TlBiSe3 (R3m, rhombohedral), same cell size and shape as BiInSe3 by vdW-DF3-opt1 -> calculated bandgap energy 0.17 eV
Pb5S3Se2 (R-3m) by PBEsol (remark: without LO-TO splitting) -> highest Γ-point phonon frequency 227 cm⁻¹
SnSc2Sb (R-3m, rhombohedral) by HSE06 -> single-crystal elastic constant C13 57.22 GPa, single-crystal elastic constant C33 107.8 GPa, single-crystal elastic constant C44 50.61 GPa, ν_VRH 0.341, longitudinal acoustic velocity (polycrystalline average) 4.266 km/s, polycrystalline transverse sound velocity 2.097 km/s
MoBr6 (R-3) by MGGAC -> calculated bandgap energy 0.53 eV
InCu3Mg3 (R-3m, rhombohedral) by r2SCAN -> average volume per atom 17.5 Å³ per atom
half-Heusler BiRhTi by PBEsol -> single-crystal elastic constant C44 43.51 GPa, ν_VRH 0.355, longitudinal acoustic velocity (polycrystalline average) 4.447 km/s, polycrystalline transverse sound velocity 2.108 km/s, Debye temperature from elastic constants 261.1 K
ZnRhV (P4/nmm, tetragonal) by r2SCAN+D3(BJ)-ATM -> calculated bandgap energy 0.00 eV
NbCoMo4 (Cmm2) by r2SCAN -> maximum first-shell Co–neighbour separation r_max 2.871 Å
Nb3W5 (Im-3m) by PBEsol (remark: without LO-TO splitting) -> highest Γ-point phonon frequency 265 cm⁻¹
AlGa5Sb4As2 (P3m1, trigonal) by HSE12+SOC -> average volume per atom 27.2 Å³ per atom
potassium hexachlorotitanate (K2TiCl6) (P-3m1, trigonal) by PBEsol -> mean high-frequency relative permittivity 3.601, static refractive index n(0) averaged over directions 1.898, birefringence (n_e − n_o) -0.021
LuCaNO (Pmma, orthorhombic) by SevenNet-l3i5 (machine-learned potential) -> G_VRH 42.18 GPa, isotropic Young's modulus in the Voigt–Reuss–Hill (VRH) scheme 110.8 GPa, ν_VRH 0.313, longitudinal acoustic velocity (polycrystalline average) 4.960 km/s, polycrystalline transverse sound velocity 2.589 km/s, Debye temperature from elastic constants 341.1 K
germanium diselenide (GeSe2) (I-42d, tetragonal) by r2SCAN (remark: without LO-TO splitting) -> highest Γ-point phonon frequency 294 cm⁻¹
NbW2HfSi4 (Pm, monoclinic) by MACE-MPA-0 (machine-learned potential) -> G_VRH 70.03 GPa, isotropic Young's modulus in the Voigt–Reuss–Hill (VRH) scheme 186.8 GPa, ν_VRH 0.333, longitudinal acoustic velocity (polycrystalline average) 5.232 km/s, polycrystalline transverse sound velocity 2.616 km/s, Debye temperature from elastic constants 352.4 K
Sn6SiC (P3m1, trigonal) by HSE06 -> incompressibility 55 GPa
stannite-type CCoTS by HSE06 (remark: not the ground state) -> calculated bandgap energy 1.36 eV